Computed values

amorphous InGaZnO$_4$ (a-InGaZnO$_4$), O atom (of a hydroxyl; neighbours Ga at 1.92 Å (which has 4 O), Zn at 2.16 Å (5 O); H at 0.975 Å; 0.97 Å from the defect) at interstitial H (charge +1; as a hydroxyl; nearest metals Ga at 2.3 Å, Zn at 2.4 Å, Zn at 2.6 Å, In at 2.8 Å and In at 2.8 Å) / LAK with a full core hole on r2SCAN geometries (remark: such values missed their lab check; a learned potential made the glass; includes a lasting rearrangement of the glass) / O K-edge XAS onset shift vs. the same atom in the defect-free structure: 1.88 eV / O K-edge XANES centroid shift (same atom, with defect minus without): 1.19 eV